Calculated properties

Compound, Space group, Case, Functional, Result
Sr₂Pt₄Si₃ (100), I-4m2, film thickness 6.2 Å, WC, work function 3.5 eV
MoCu2Al6, P-3m1, "neutral Cu-on-Mo antisite, 36-atom cell", r²SCAN, density of states within about 0.4 eV of the Fermi level 0.362 states/eV per atom